Simulation summary

Within r²SCAN+rVV10, an N atom (bonded to 2 H and N) of intact adsorbed N2H4 on bare In0.5Ga0.5As(110) (coverage 0.69 per nm²) (remark: the alloy is an ordered stand-in) is found to have a bond distance R(N–H) of 1.02 Å, a d_N-N of 1.46 Å and a height along the surface normal, measured from the adsorbate-free slab's topmost heavy atom of 1.9 Å.
An N atom (bonded to H and 2 C, and to Al of the surface) of intact adsorbed HNEt2 on bare α-Al2O3(0001) (coverage 0.73 per nm²) was studied in r²SCAN+rVV10, where its bond distance R(N–H) equals 1.02 Å, its smallest bond length d(N–C) equals 1.49 Å, its maximum N–C bond length equals 1.50 Å, its d(N–Al_surf) equals 1.97 Å and its height along the surface normal, measured from the adsorbate-free slab's topmost heavy atom equals 2.3 Å.